Computed values

With r2SCAN ΔSCF on r2SCAN+rVV10 geometries, we obtain for an O atom (bonded to C, and to 2 Mo of the surface) of intact adsorbed EtCOOH on Mo(110), with half a layer of O in threefold hollows (2×1) (coverage 0.89 per nm²) (remark: not checked against measurements) a core-level O 1s binding-energy shift (relative to O bonded to C in gaseous EtCOOH, after adding the adsorbate-free surface's work function) of -0.06 eV, an initial-state part of the O 1s shift (relative to O bonded to C in gaseous EtCOOH, after adding the adsorbate-free surface's work function) of 3.08 eV and a final-state (screening) part of the O 1s shift (relative to O bonded to C in gaseous EtCOOH, after adding the adsorbate-free surface's work function) of -3.14 eV.